DFT results

With r²SCAN, we obtain for a neutral aluminum monovacancy (site 5 of 5) in Ag$_3$Al$_5$ (space group P1) (32-atom supercell, Ag-rich conditions) a defect formation energy of 0.99 eV.
Calculations on RbCaCl$_3$ (100) (space group P4/mbm) (11.1 Å thick film) with GGA-PBEsol yield an ionization potential of 7.08 eV.